{"formula": "Re2 S4 Se2 W1", "sg": "P-6m2, no. 187", "xc": "LDA", "density of states within about 0.2 eV of the Fermi energy [states/eV per atom]": 0.653}
{"formula": "Al2TeSe4", "sg": "C2/m", "case": "on the lattice of Ga2TeSe4", "xc": "SCAN", "electron effective mass [mₑ]": 0.31}
{"formula": "In3PtAu2", "sg": "P4/mmm", "xc": "GGA-PBEsol", "lowest q = 0 optical phonon frequency ν_opt (minus sign if imaginary) [1/cm]": 32.04}
{"formula": "Ge3 Hf3 Ni1 Pt2", "sg": "P3m1, no. 156", "xc": "HSE", "formation energy per atom [eV per atom]": -1.0}
{"formula": "Cl3 H4 N1 Pb1", "sg": "R3, no. 146", "xc": "DD-r2SCANH", "calculated minimum direct band gap [eV]": 4.882}
{"formula": "Pd4Sn2BiSb", "sg": "F222", "xc": "GGA-PBEsol", "V/N [Å3/atom]": 21}
{"formula": "L10 NiFe", "sg": "P4/mmm", "case": "+6.75% shear strain between [001] and [110]", "xc": "GGA-PBEsol", "magnetic moment per atom [Bohr magnetons per atom]": 1.6, "measured": "unstrained Fe0.5Ni0.5 (alloy, Fm-3m): saturation moment per atom = 1.56 μB (single crystal, 300 K, disordered, volume magnetization)"}
{"formula": "ordered AlP0.2As0.8", "sg": "R-3m, no. 166", "xc": "HSE", "density of states within about 0.2 eV of the Fermi energy [states/eV per atom]": 0.272}
{"formula": "Mg2 S3 Se1 Sn2", "sg": "R-3m, no. 166", "xc": "r²SCAN", "V/N [Å3/atom]": 22}
{"formula": "Mo1 Rh2", "sg": "I4/mmm, no. 139", "xc": "TM", "formation energy per atom [eV per atom]": -0.1}
{"formula": "Au1 Zn5", "sg": "P4/mmm, no. 123", "xc": "HSE", "remark": "doubtful: it includes the strain energy of another functional's geometry", "energy relative to the Cmmm phase [meV/atom]": 44.03}
{"formula": "Co6 Cu1 Ti5", "sg": "Immm, no. 71", "xc": "vdW-DF", "density of states within about 0.4 eV of the Fermi energy [states/eV per atom]": 0.908}
{"formula": "O1 P3 Zr4", "sg": "Cmmm, no. 65", "xc": "r²SCAN", "V/N [Å3/atom]": 17}
{"formula": "ZrTi2SnS8", "sg": "P2", "xc": "rev-vdW-DF2", "formation energy per atom [eV per atom]": -1.2}
{"formula": "Al1 Cu2 Ga4 In1 La2", "sg": "Pmm2, no. 25", "xc": "GGA-PBEsol", "density of states within about 0.2 eV of the Fermi energy [states/eV per atom]": 0.278}
{"formula": "S4 Te2 Zr3", "sg": "C2/m, no. 12", "xc": "rVV10", "formation energy per atom [eV per atom]": -1.4}